Calculated properties

formula, symmetry, functional, result
BaMgCoF6, C2/c, DFT-HSE06, theoretical direct gap Eg^dir 5.15 eV
CsZn2InCl6, C2/c, r2SCAN+rVV10, theoretical direct gap Eg^dir 3.38 eV
HfZrSi2O8, I-4m2, GW (G0W0 from r2SCAN), theoretical direct gap Eg^dir 7.85 eV; quasiparticle renormalization factor Z at the VBM 0.79; quasiparticle weight at the conduction band minimum 0.82; theoretical band-gap energy (incl. SOC) 7.47 eV; theoretical smallest direct gap including spin–orbit coupling (SOC) 7.85 eV
Li2CeI6, P-31m, DFT-HSE06, theoretical direct gap Eg^dir 1.89 eV; theoretical band-gap energy (incl. SOC) 1.59 eV; theoretical smallest direct gap including spin–orbit coupling (SOC) 1.64 eV